Simulation summary

When tetragonal SnPbGe₂Se₄ [P4/mmm] is calculated with PBEsol, the highest Γ-point phonon frequency of the simulation cell is 146.0 cm^-1, the shear modulus (VRH average) is 37.18 GPa, the Hill Young's modulus EH is 92.06 GPa, the VRH Poisson's ratio is 0.238, the speed of sound (longitudinal, polycrystalline) is 4.046 km/s and the transverse sound velocity vt of the polycrystalline aggregate is 2.373 km/s. We ran PET-OMat-S (machine-learned potential) on monoclinic Y₃InGa₂N₆ [Cm] and found that its highest Γ-point phonon frequency of the simulation cell is 586.2 cm^-1. We ran MACE-MPA-0 (machine-learned potential) on zincblende SiC and found that its highest Γ-point phonon frequency of the simulation cell is 813.7 cm^-1 and its enthalpy of mixing ΔH_mix with respect to pure Fd3̄m carbon and Fd3̄m silicon is -277.9 meV atom⁻¹. We ran PET-OMAD-S (machine-learned potential) on Be4SeS3 [P-43m] and found that its highest Γ-point phonon frequency of the simulation cell is 642.8 cm^-1 and its mixing energy relative to BeSe and BeS in the F4̄3m structure is 12.22 meV atom⁻¹. When cubic ordered Al₀.₂₅Ga₀.₇₅Sb [P4̄3m] is calculated with PET-OMat-S (machine-learned potential), the highest Γ-point phonon frequency of the simulation cell is 303.6 cm^-1 and the mixing energy relative to GaSb and AlSb in the F4̄3m structure is 1.262 meV atom⁻¹. We ran GFN1-xTB (tight binding) on tetragonal GeC₃ [P4̄m2] and found that its highest Γ-point phonon frequency of the simulation cell is 1013 cm^-1. We ran SevenNet-l3i5 (machine-learned potential) on SrCaSnPbO6 [I-4] and found that its highest Γ-point phonon frequency of the simulation cell is 647.6 cm^-1. When orthorhombic KAgAlF₅ [Pmmm] is calculated with RPBE, the highest Γ-point phonon frequency of the simulation cell is 595.9 cm^-1.